| crystal | symmetry | functional | result |
|---|---|---|---|
| Na3Ca2PaSe6 (sodium calcium protactinium selenide) | C2/m | r²SCAN+rVV10 | splitting of the top two valence bands 0.05 eV |
| YCu2AgP2 | P-3m1 | DFT-r2SCAN | V/N 16.4 Å³ per atom |
| Rb2CaMnBr6 | R-3 | DFT-HSE06 | theoretical direct band gap 5.22 eV |
| SrCa3Si2 | Pmc21 | DFT-r2SCAN | enthalpy of formation -0.54 eV atom⁻¹ |